formula, symmetry, functional, remark, net magnetic moment μ [μ_B/atom]
monoclinic Cu6BaO4, P21/c, r²SCANh, -, 0.00
Li2MgB4, R-3m, rev-vdW-DF2, -, 0.00
rhombohedral Ti2HgCaO6, R3, r²SCAN, -, 0.00
NaMgMn2GeAs, P4mm, r²SCAN, -, 0.00
Na6Ho8O12(O2)3, P21/c, r²SCAN0, 4f moments left out, 0.00
orthorhombic TiMgSb2O8, Immm, r²SCAN, -, 0.00
orthorhombic SrBa2KPOTe, Imm2, r²SCAN+rVV10, -, 0.00
skutterudite IrP3, -, r²SCAN, -, 0.00
cubic Zn3HgS4, P-43m, r²SCAN+rVV10, -, 0.00
triclinic AlGa3Cd4Ag4Te6Se6, P1, r²SCAN, -, 0.00
tetragonal HgK2SiO4, I-4, r²SCAN, -, 0.00
orthorhombic WTaCsO6, Ima2, r²SCAN, -, 0.00